1. Zn₅CdW₂N₈ (P1): r2SCAN meta-GGA conduction-band effective mass 0.81 mₑ
2. MgCdZnO₃ (P3m1), Zn(Mg)[0] (site 1 of 2), vs. pure elements, 36 atoms/cell: DFT (PBEsol) defect formation enthalpy ΔH_f 2.39 eV